DFT results

| Crystal | Space group | System | Functional | Remark | Result |
|---|---|---|---|---|---|
| Np₃Se₄ | I4̄3d, No. 220 | - | DFT (PBEsol) | - | electronic density of states near the Fermi level (within about 0.4 eV) 2.575 states/eV per atom; spin polarization around the Fermi energy 95.70 %; maximum site-projected spin moment 3.766 μB |
| Ta₂WFe | P4/mmm, No. 123 | no spin | DFT (PBEsol) | - | unit-cell parameter a 3.135 Å; unit-cell edge length c 6.204 Å; D_calc 16.39 g/cm^3; mean NN distance 2.690 Å |
| Ni₅PdIn₂ | I4/mmm, No. 139 | - | optB88-vdW | - | net magnetization 0.16 Bohr magnetons per atom |
| TiMnAs | P6̄2m, No. 189 | - | DFT-LDA | - | net magnetization 0.09 Bohr magnetons per atom |
| Ti₂NiCd₅ | I4/mmm, No. 139 | - | DFT (r2SCAN) | - | D_calc 8.287 g/cm^3; mean NN distance 2.911 Å; unit-cell parameter a 4.141 Å; unit-cell edge length c 16.75 Å; average Cd-site bond length (12 nearest neighbors) 2.934 Å |
| BaSn2Te3 | P-3m1 | - | DFT (PBEsol) | - | calculated band gap 0.55 eV |
| TlHgNO₃Cl₂ | P6₃/mmc, No. 194 | - | SevenNet-l3i5 (machine-learned potential) | - | formation enthalpy -0.60 eV/atom |
| CuHg₂InS₄ | Cm, No. 8 | - | hybrid DFT (HSE06) | - | calculated band gap 0.68 eV |
| HfCuF₆ | P3̄, No. 147 | - | optB88-vdW | - | maximum site-projected spin moment 0.857 μB |
| Al₂Te₃ | I4₁md, No. 109 | +3.6% uniaxial strain along [110], other dimensions held | hybrid DFT (HSE06) | - | mean NN distance 2.612 Å; shortest bond length from Al to its first coordination sphere 2.590 Å; maximum distance from Al to its first-shell neighbors 2.696 Å |
| Ge₄Sn₂STe₅ | P3m1, No. 156 | - | DFT (r2SCAN) | - | formation enthalpy -0.12 eV/atom |
| C₃₂H₃₄N₂O₂S₂ | P1̄, No. 2 | - | r2SCAN+rVV10 | doubtful | directionally averaged hole effective mass (harmonic mean) 5.202 m_0 |